| Formula | Symmetry | System | Method | Result |
|---|---|---|---|---|
| La2AuGa | #11 | Au-197 Mossbauer data | r2SCAN | quadrupole splitting ΔE_Q of Au 3.58 mm/s; V_zz(Au) 33.8 ×10²¹ V/m²; EFG asymmetry (Au) 0.02 |
| TaIrSe4 | #8 | Ir-193 Mossbauer data | r²SCAN+rVV10 | quadrupole splitting ΔE_Q of Ir 1.94 mm/s; V_zz(Ir) 12.1 ×10²¹ V/m²; EFG asymmetry (Ir) 0.47 |
| AuZn2 | #62 | Au-197 Mossbauer data | r2SCAN | quadrupole splitting ΔE_Q of Au 0.88 mm/s; V_zz(Au) 8.24 ×10²¹ V/m²; EFG asymmetry (Au) 0.16 |
| Tl2CaIrO6 | #14 | Ir-193 Mossbauer data | r2SCAN | quadrupole splitting ΔE_Q of Ir -3.30 mm/s; V_zz(Ir) -21.1 ×10²¹ V/m²; EFG asymmetry (Ir) 0.30 |
| Sc3IrO7 | #20 | Ir-193 Mossbauer data | r2SCAN | quadrupole splitting ΔE_Q of Ir 4.04 mm/s; V_zz(Ir) 25.0 ×10²¹ V/m²; EFG asymmetry (Ir) 0.53 |
| ScIrSi2 | #62 | Ir-193 Mossbauer data | r2SCAN | quadrupole splitting ΔE_Q of Ir -2.15 mm/s; V_zz(Ir) -13.5 ×10²¹ V/m²; EFG asymmetry (Ir) 0.43 |
| Sc6IrGe2 | P-62m | 193Ir Mössbauer spectrum | r2SCAN | quadrupole splitting ΔE_Q of Ir 2.25 mm/s; V_zz(Ir) 14.6 ×10²¹ V/m²; EFG asymmetry (Ir) 0.00 |
| Sr8Pd5Au | #82 | Au-197 Mossbauer data | r2SCAN | quadrupole splitting ΔE_Q of Au -1.00 mm/s; V_zz(Au) -9.46 ×10²¹ V/m²; EFG asymmetry (Au) 0.00 |